Sc6Mg2O in Fm-3m
functional: DFT-r2SCAN
bulk modulus: 65 GPa

monoclinic ScO2 (scandium dioxide) in #12
functional: DFT-HSE06
calculated least direct gap: 5.53 eV

orthorhombic AuGeTe in #31
functional: DFT-r2SCAN
shear modulus: 12 GPa
Young's modulus: 31 GPa

trigonal Al2Ni3Ti in #164
functional: r²SCAN+rVV10
volume: 12.2 Å³ per atom

V3Mn2Ru in P4/mmm, no spin
functional: DFT-r2SCAN
density: 8.26 g/cm³
cohesive energy: 4.67 eV/atom
states at Fermi level: 0.707 per eV per atom

monoclinic Cr7Mg16AsN24 in #6
functional: DFT-r2SCAN
density: 3.42 g/cm³
energy above competing phases: 23 meV/atom
cohesive energy: 4.36 eV/atom

SrNiF4 in Cmc21
functional: DFT-r2SCAN
net magnetic moment: 0.00 μB per atom

delafossite copper aluminum oxide in #166, (01-12)-oriented surface
functional: r²SCAN+rVV10
semilocal electron affinity: 2.80 eV
semilocal ionisation energy: 5.05 eV

orthorhombic Al2CaSe4 in #70
functional: DFT-HSE06
volume: 25.4 Å³ per atom

InGaAsP in R3m
functional: HSE06 with spin-orbit coupling
excess of the least direct gap over the band gap by HSE06 with spin-orbit coupling: 0.00 eV
narrowing of HSE06's band gap by spin-orbit coupling: 0.12 eV

monoclinic NdSbO4 (neodymium orthoantimonate) in #14
functional: DFT-r2SCAN
remark: 4f moments left out
net magnetic moment: 0.00 μB per atom

orthorhombic VCdCuO4 in #63
functional: a fit to the RPA's screening (on r²SCAN's bands)
inverse range of the screening: 1.37 Å⁻¹

rhombohedral PtSr4O6 in #167
functional: DFT-r2SCAN
formation energy: -2.49 eV per atom

monoclinic Cr4Al3Mg4BiS16 in #10, (10-1)-oriented surface
functional: DFT-r2SCAN
surface energy: 0.84 J/m²

trigonal Mg2CaSb2 in #164
functional: r²SCAN+rVV10
density: 3.93 g/cm³
energy above competing phases: -103 meV/atom
cohesive energy: 3.16 eV/atom
expt.: density = 3.95 g/cm³ (Al2CaSi2 type, direct density measurement)

hexagonal Al2Pt3Ca in #191
functional: DFT-r2SCAN
formation energy: -1.12 eV per atom